Ba4S12Sn3Te (Pm); r2SCAN (remark: doubtful: it includes the strain energy of another functional's geometry); energy of mixing from BaTeS3 and BaSnS3 in the Pnma structure 23.68 meV/atom